DFT results

formula & case & method & remark & lowest resonance frequency in phonon scattering from the phase shifts, including broad resonances [THz] \\
\hline
Ge & substitutional Pd impurity, electrically neutral & PBEsol (partly with r2SCAN force constants) + T-matrix & not checked against measurements; the change in the bonds probably reaches beyond the atoms calculated; rough, as its electronic state depends on the k-points; the host's gap nearly or wholly closes in this functional; rough, as an atom is too loosely held to be harmonic; the force constants are rough & 0.57 \\